DFT results

Compound & Space group & System & Method & Remark & Result \\
\hline
InSb$_{3}$Se$_{4}$Te$_{2}$ & - & 2D sheet & hybrid DFT (HSE06) & doubtful & ionization energy 5.85 eV \\
Mn3Co7 & P4/mmm & - & DFT (PBEsol) & not the ground state; doubtful & elastic constant C13 203.5 GPa; elastic constant C33 394.8 GPa; elastic constant C44 207.3 GPa; largest spin moment on one atom 1.638 μB; Poisson's ratio (Hill average) 0.261; longitudinal speed of sound in a polycrystal 6.986 km/s \\
ScFeIrRh & F$\bar{4}$3m & - & DFT (r2SCAN) & - & volume 15.0 Å³ per atom \\
Mg$_{2}$Zn$_{2}$S$_{3}$Te(010) surface & Cm & 10.0 Å thick film & r2SCAN-L & - & electron affinity 3.18 eV \\